Simulation summary

| formula | symmetry | system | theory | remark | result |
|---|---|---|---|---|---|
| orthorhombic Ge5Si2C | Cmm2 | - | DFT (r2SCAN) | - | density of states within about 0.2 eV of the Fermi level 0.053 states/eV per atom |
| ZrAuAl | P63/mmc | +3% uniaxial strain along [11-20] | HSEsol | - | density of states within about 0.2 eV of the Fermi level 0.607 states/eV per atom; energy relative to the unstrained cell 10.38 meV/atom; uniaxial stress, positive in tension 5.079 GPa |
| triclinic AlScZnSSe3 | P1 | - | SevenNet-l3i5 (machine-learned potential) | without LO-TO splitting | top optical phonon 399 cm⁻¹ |
| monoclinic Te2SeSO8 | Cm | - | DFT (r2SCAN) | - | energy of formation -0.98 eV per atom |